DFT results

Y3Cu2Al (space group P4/mmm) | r2SCAN | a 3.487 Å | lattice constant c 10.72 Å | density 5.362 g/cm^3 | ⟨d_NN⟩ 3.013 Å | minimum interatomic distance 2.979 Å
CrRuIrGa, (110) surface slab, about 10 Å thick, with vanadium in place of the outermost chromium | r2SCAN | D(E) averaged from about 0.2 eV below to about 0.2 eV above E_F 0.427 states/eV per atom | spin polarization P close to the Fermi level 0.50 % | maximum local spin moment 2.393 μ_B
MoRh₂Al (space group P4/mmm), neutral vacancy on the molybdenum sublattice, pure-element reservoirs, 32-atom supercell | TM (remark: doubtful: it includes the strain energy of another functional's geometry) | E_form 3.5 eV
PbSnSTe (space group P2₁/m) | PET-OMAD-S (machine-learned potential) | volume per atom 28 A^3/atom
Fe₄OF₇ (space group Imm2), ruthenium substituting for iron (site 1 of 3), site fraction 1/12 | r²SCANh | total spin magnetic moment of the cell 5 μ_B | maximum local spin moment 3.906 μ_B
delafossite PtCoO₂ | PBEsol | D(E) averaged from about 0.4 eV below to about 0.4 eV above E_F 0.251 states/eV per atom
Ti₅CuNi₂ (space group I4/mmm) | HSE06 | ΔE_f 0.0 eV per atom
V2TiMoO8 (space group Immm), P substituting for O (next to 1 Mo, 1 Ti and 1 V), 1 in 24 | r²SCAN+D3(BJ)-ATM (remark: doubtful: it includes the strain energy of another functional's geometry) | substitutional energy 6.4 eV
NiIn₆Bi₂ (space group P6̄2m) | r2SCAN (remark: doubtful) | D(E) averaged from about 0.2 eV below to about 0.2 eV above E_F 0.398 states/eV per atom
Ca₄Ag₃Bi₈ (space group P4̄m2), neutral vacancy on the calcium sublattice (11-fold site), 30 atoms per supercell | BLYP | D(E) averaged from about 0.4 eV below to about 0.4 eV above E_F 0.509 states/eV per atom
NbRhNi₂(100) (space group Pmmn), 8.5 Å thick film | SOGGA (remark: doubtful: it includes the strain energy of another functional's geometry) | E_surf 2.7 J/m²
beta-lithium alanate | r2SCAN | ΔE_f -0.2 eV per atom [measured: LiAlH4 (P21/c): formation enthalpy -28.5 kcal/mol (298 K)]
CdSn₂O₂Br₂, nitrogen substituting for oxygen in a sheet, doped with 10% nitrogen | r2SCAN | calculated widest DOS gap near the Fermi level E_F 2.196 eV | calculated energy separation between the highest filled and lowest empty states 0.510 eV
BaScP₂O₈ (space group P3̄m1), silicon substituting for phosphorus, site fraction 1/6 | HLE17 | D(E) averaged from about 0.4 eV below to about 0.4 eV above E_F 0.800 states/eV per atom
MgSc₂Au₄In(112̄0) (space group R3̄m), 9.4 Å thick film | AM05 | electron work function 3.7 eV
CuInSn(100) (space group P4/nmm), 9.0 Å thick film | r2SCAN (remark: doubtful) | D(E) averaged from about 0.2 eV below to about 0.2 eV above E_F 0.320 states/eV per atom
Nb24Te7Br (space group Cmmm), far pair | PBEsol | D(E) averaged from about 0.4 eV below to about 0.4 eV above E_F 0.556 states/eV per atom
Tl₅BiSe₄ (space group C2/m) | PET-OMat-S (machine-learned potential) (remark: without LO-TO splitting) | ω_max(Γ) 140 cm-1
elemental bismuth (Bi) (space group P6₃/mmc), (0001) surface, 10.4 Å thick film | r2SCAN | electron work function 4.0 eV [measured: Bi (R-3m): work function 4.31 eV (298 K, photoelectric)]
VNi₂Al (space group P4/mmm) | PBEsol | a 2.640 Å | lattice constant c 6.669 Å | density 6.979 g/cm^3 | ⟨d_NN⟩ 2.483 Å | minimum interatomic distance 2.463 Å
MgSc4Zr (space group P4/mmm), Lu substituting for Sc (next to 8 Sc and 4 Zr), 1 in 16 | PBEsol | substitutional energy 0.1 eV
Ir₂CoZn(112̄0) (space group R3m), 4.0 Å thick film | PBEsol | magnetic moment per atom 0.5 Bohr magnetons per atom
Co₂Al₃ (space group P3̄m1) | PBEsol | volume per atom 13 A^3/atom
Ba₂Se₃(001) (space group P1̄), 19.5 Å thick film | PBEsol | electron affinity (EA) 2.5 eV
Cs₅Hg₁₉ (space group I4/m), indium substituting for mercury (4-fold site), site fraction 1/19 | r2SCAN | a 11.99 Å | lattice constant c 11.21 Å | average distance from the dopant site to its 4 nearest neighbors 2.936 Å | ΔV_atom/V_atom 0.244 %
Ba₅Sb₄(001) (space group Cmce), 18.0 Å thick film | LDA | electron affinity (EA) 1.5 eV
ordered Mg₀.₆Cd₀.₂Hg₀.₂Se₀.₂Te₀.₈ (space group P1) | r2SCAN | density 4.945 g/cm^3 | ⟨d_NN⟩ 2.705 Å | a 6.403 Å | unit cell dimension b 7.826 Å | lattice constant c 7.844 Å | mean nearest-neighbour (NN) distance of cadmium for a coordination number of 4 2.801 Å
ordered Hf₀.₈Zr₀.₂C(110) (space group I4/m), 20.7 Å thick film | PBEsol | D(E) averaged from about 0.2 eV below to about 0.2 eV above E_F 0.131 states/eV per atom
ordered Mg₀.₂₅Cd₀.₂₅Zn₀.₅O (space group R3m), neutral vacancy on the oxygen sublattice (next to 1 Cd and 3 Mg), pure-element reservoirs, 32-atom supercell | MACE-MPA-0+D3(BJ) (machine-learned potential) | E_form 5.3 eV
CoAl₃(0001) (space group P6₃/mmc), 11.2 Å thick film | LDA | electron work function 3.8 eV
Cs2SnF6 (space group P-3m1) | PBEsol | density 4.831 g/cm^3 | ⟨d_NN⟩ 2.238 Å | a 6.284 Å | lattice constant c 5.010 Å | mean nearest-neighbour (NN) distance of cesium for a coordination number of 12 3.180 Å
MgPd₅Zn₂ (space group I4/mmm) | HSE06 (remark: doubtful: it includes the strain energy of another functional's geometry) | ΔE_f -0.7 eV per atom